Calculated properties

PET-MAD-S 1.6 (machine-learned potential) run on monoclinic LaLuS₂F₂ in C2/m (remark: doubtful: the cell and its end members may not have kept one structure) finished: energy relative to the composition-weighted average of LaSF and LuSF in their P63/mmc forms = 30.58 meV atom⁻¹
r²SCAN run on rhombohedral NaIn₂BiI₆ in R3 finished: calculated direct gap Eg,dir = 2.306 eV
r²SCAN run on FeB-type hafnium monosilicide finished: formation energy = -0.86 eV per atom; vs lab value: formation enthalpy = -142.26 kJ/mol, or -0.73719 eV/atom
GGA-PBEsol run on cubic NaLi₃TiS₄ in P4̄3m finished: static k value = 6.3
HSE run on orthorhombic Hg₃BeSeTe₃ in Pmm2 finished: formation energy = -0.32 eV per atom
OFR2 run on half-Heusler ScRhTe finished: formation energy = -1.13 eV per atom
HSE run on tetragonal Ba₂CuAuO₄ in P4/mmm finished: V/N = 17.1 Å³/atom
r²SCAN run on cubic La₃AlS in Pm3̄m finished: lowest zone-centre optic mode frequency (negative when imaginary) = 16.02 cm⁻¹
r²SCAN run on CdSn3S4 in P4/mmm finished: calculated density = 5.259 g/cc, average nearest-neighbor distance = 2.761 Å, a-axis length = 4.067 Å, cell parameter along the c axis = 11.39 Å, ⟨d⟩ from the S site to its 6 NNs = 2.867 Å
PET-OMAD-S (machine-learned potential) run on tetragonal NbRu₂Mo₅ in I4/mmm finished: formation energy = 0.10 eV per atom
HSEsol run on orthorhombic CaPtGe in Imm2, P = 3 GPa finished: calculated Eg = 0.00 eV
GGA-PBEsol run on monoclinic ordered Al₀.₂₅Ga₀.₇₅S in C2 finished: formation energy = -0.65 eV per atom
r²SCAN run on Zn2AlBiO6 in R3 (remark: without LO-TO splitting) finished: maximum zone-center phonon frequency (no LO-TO splitting) = 625 cm⁻¹
LAK run on hexagonal ScPdSn in P6₃mc (remark: doubtful: it includes the strain energy of another functional's geometry) finished: formation energy = -0.69 eV per atom
WC run on orthorhombic ordered Sr₀.₂₅Ca₀.₇₅Te₀.₅S₀.₅ in Cmmm finished: CBM effective mass = 0.34 m_e
WC run on trigonal KScS₂ in P3̄m1 finished: hole conductivity effective mass (directional harmonic mean) = 0.482 m_e